β-tridymite SiO₂(112̄0) slab | r²SCAN | surface energy σ: 1.20 J/m2 [measured: SiO2 (quartz, P3121): surface energy = 0.76 J/m² (single crystal, (11-20) face, 298 K, double cantilever cleavage)]
film of yttrium oxyfluoride (0001) on samarium oxysulfide (0001) | r²SCAN+rVV10 with HSE06 band edges (remark: 4f levels left out) | valence band offset (YOF relative to Sm₂O₂S): -0.782 eV | conduction band offset (YOF relative to Sm₂O₂S): 1.94 eV
KY3ThCoNi2C9 in Pmn21 | r²SCAN | first-step mass gain due to Mg uptake: 43.4 %
film of rubidium chloride (100) on strontium oxide (100) | r²SCAN+rVV10 with HSE06 band edges | valence band offset (RbCl relative to SrO): -2.47 eV | conduction band offset (RbCl relative to SrO): -0.954 eV